DFT results

With r2SCAN meta-GGA, we obtain for Si: silicon with 1 B, 1 P and 1 H added, and 1 Si removed, in charge state +1, structure 27e7d8 a total energy change from the initial state of -1.26 eV.
Calculations on Al3 Ni5 Si7 [I-4m2] with r2SCAN meta-GGA yield a net magnetization of 0.00 Bohr magnetons per atom.